DFT results

The Zr_W defect in MoWTaN3 (space group P3m1) (substitution level 1/4) was studied in PET-MAD-S 1.6 (machine-learned potential), where its substitutional energy equals -3.6 eV.

Hg substituting for In in a sheet of InGa3Se4 (1 in 4) was studied in PBEsol+D3 (remark: doubtful: it includes the strain energy of another functional's geometry), where its substitutional energy equals 1.3 eV.

Within DFT-LDA, Ag substituting for Ti in HfTiC2 (space group R-3m) (1 in 7) is found to have a substitutional energy of 7.0 eV.

Within GGA-PBE, Pb substituting for Y in YBiO4 (space group I41/amd) (1 in 4) is found to have a substitutional energy of 7.2 eV.

Within GGA-PBE, the C_N defect (next to 1 Si) in zinc silicon nitride (ZnSiN2) (space group R3m) (substitution level 1/14) is found to have a substitutional energy of 3.2 eV.

The As_Ge defect in copper germanide (Cu3Ge) (space group P-6m2) (substitution level 1/9) was studied in GGA-PBEsol, where its substitutional energy equals 0.2 eV.

Within PET-OMat-S (machine-learned potential), the Al_Zn defect (next to 4 S) in Zn5S4Se (space group I-4) (substitution level 1/15) is found to have a substitutional energy of 0.2 eV.

Within PET-OMat-S (machine-learned potential), Cl substituting for Se (site 5 of 7) in Mo4SSe7 (space group Pm) (1 in 14) (remark: doubtful: it includes the strain energy of another functional's geometry) is found to have a substitutional energy of 0.2 eV.

Within PET-OMAD-S (machine-learned potential), the Se_Cl defect in Ca2AsCl (space group P3m1) (substitution level 1/9) is found to have a substitutional energy of 1.4 eV.

Within PET-OMat-S (machine-learned potential), the Si_Ga defect in Al2GaN3 (space group P3m1) (substitution level 1/4) is found to have a substitutional energy of -0.7 eV.

N substituting for O (site 1 of 4) in ScAlTa2O8 (space group Imm2) (1 in 24) was studied in GGA-PBE, where its substitutional energy equals 5.2 eV.

The Hf_Nb defect (site 1 of 2) in NbTaSi4 (space group P2) (substitution level 1/6) was studied in PET-OMAD-S (machine-learned potential), where its substitutional energy equals 0.2 eV.

The Bi_Si defect (next to 1 Si and 3 Sn) in Si3CSn2 (space group P3m1) (substitution level 1/12) was studied in DFT-LDA (remark: doubtful: it includes the strain energy of another functional's geometry), where its substitutional energy equals 1.5 eV.

The Ge_Sb defect in Al4PAs2Sb (space group R3m) (substitution level 1/4) was studied in GGA-PBEsol, where its substitutional energy equals 0.3 eV.

Within r²SCAN, the Au_Pd defect in PdTi2ZrSi4 (space group Pm) (substitution level 1/4) (remark: doubtful: it includes the strain energy of another functional's geometry) is found to have a substitutional energy of 1.4 eV.

Within SCAN, Bi substituting for Ta in θ-TaN (space group P-6m2) (1 in 18) (remark: doubtful: it includes the strain energy of another functional's geometry) is found to have a substitutional energy of 7.5 eV.

Within PBE+D3, the Sn_Al defect in Ga3AlO6 (space group R3) (substitution level 1/4) (remark: doubtful: it includes the strain energy of another functional's geometry) is found to have a substitutional energy of 5.9 eV.

Within PET-MAD-S 1.6 (machine-learned potential), the Sr_Na defect in Mo3NaSe3 (space group P6_3/m) (substitution level 1/4) is found to have a substitutional energy of -1.8 eV.

Within GGA-PBE, N substituting for O (3-fold site) in ZrGeO4 (space group F222) (under +1.5% of biaxial strain in the (110) plane (on the ordered crystal's own axes), 1 in 20) (remark: doubtful: it includes the strain energy of another functional's geometry) is found to have a substitutional energy of 4.9 eV.

The Al_Ge defect in GeSi7 (space group R3m) (substitution level 1/4) was studied in SCAN (remark: doubtful: it includes the strain energy of another functional's geometry), where its substitutional energy equals 0.9 eV.

Within optB88-vdW, the N_S defect in GeSSe (space group P3m1) (substitution level 1/9) (remark: doubtful: it includes the strain energy of another functional's geometry) is found to have a substitutional energy of 2.4 eV.

Within DFT-LDA, the Si_Bi defect in TaBiN2S (space group P-6m2) (substitution level 1/6) (remark: doubtful: it includes the strain energy of another functional's geometry) is found to have a substitutional energy of -3.2 eV.

As substituting for P (next to 3 Ta and 3 W) in TaWMoP3 (space group P3m1) (1 in 12) was studied in GGA-PBE, where its substitutional energy equals 1.0 eV.

The B_Si defect (site 3 of 4) in SnSi4C5 (space group P3m1) (substitution level 1/12) was studied in r²SCAN (remark: doubtful: it includes the strain energy of another functional's geometry), where its substitutional energy equals 2.7 eV.

As substituting for Sn in bct Sn (space group I4/mmm) (1 in 32) was studied in GGA-PBE (remark: doubtful: it includes the strain energy of another functional's geometry), where its substitutional energy equals -0.1 eV.

Within SevenNet-0 (machine-learned potential), the I_Te defect in ZrHf2Se5Te (space group P3m1) (substitution level 1/4) (remark: doubtful: it includes the strain energy of another functional's geometry) is found to have a substitutional energy of -0.3 eV.

The Se_As defect in pyrite-type silicon diarsenide (space group Pa-3) (substitution level 1/16) was studied in PET-OMAD-S (machine-learned potential), where its substitutional energy equals -0.2 eV.

Within GGA-PBE, the Pt_Cu defect in Heusler InCu2Sc (space group Fm-3m) (substitution level 1/16) (remark: doubtful: it includes the strain energy of another functional's geometry) is found to have a substitutional energy of -1.2 eV.

Within GGA-PBE, the F_O defect (3-fold site) in monoclinic zirconia (substitution level 1/16) (remark: doubtful: it includes the strain energy of another functional's geometry) is found to have a substitutional energy of 0.9 eV.

The Ag_Ir defect (site 2 of 2) in Ir3V (space group I4/mmm) (substitution level 1/24) was studied in AM05 (remark: doubtful: it includes the strain energy of another functional's geometry), where its substitutional energy equals 1.5 eV.

The Pb_Sr defect in RuHfSr2O6 (space group I4/m) (substitution level 1/6) was studied in GGA-PBEsol (remark: doubtful), where its substitutional energy equals 4.3 eV.

Within MACE-MPA-0 (machine-learned potential), the Zr_La defect in Pb5AgLa (space group P4/mmm) (substitution level 1/4) is found to have a substitutional energy of 2.2 eV.